DFT results

Task: estimate the LDA result for V substituting for Sn in a sheet of TiSn2S6 (12.5% V) (remark: doubtful: the moment doesn't fit the electron count, so bands are partly filled on this k-mesh).
Answer: net spin moment of the cell 0.556 μB and largest spin moment on one atom 0.499 μB

Q: What does r2SCAN give for a Hg dopant on a Zn site (Hg_Zn) (next to 8 Pt and 4 Zn) in Pt-Zn compound Pt5Zn3 (Cmmm) (8.33% Hg-doped)?
A: The density of states within about 0.4 eV of the Fermi level is 0.496 states/eV per atom.

Q: What does r2SCAN give for a neutral Ga antisite on the In site (Ga_In) in ordered In0.5Ga0.25Al0.25Sb (P-4m2) (supercell of 32 atoms)?
A: The mean outward shift of the defect site's first shell of neighbours is -0.126 Å and the largest shift of a host atom is 0.131 Å.

Task: estimate the SevenNet-l3i5+D3(BJ) (machine-learned potential) result for RbLiSnBrCl5 (P1).
Answer: shear modulus (Hill average) 5.71 GPa, Young's modulus (Hill average) 15.12 GPa, highest zone-centre vibration of the computed cell 310.3 cm⁻¹, energy of mixing from RbLiSnCl6 and RbLiSnBr6 in the P312 structure -1.521 meV/atom, Poisson's ratio (Hill average) 0.325 and longitudinal speed of sound in a polycrystal 2.752 km/s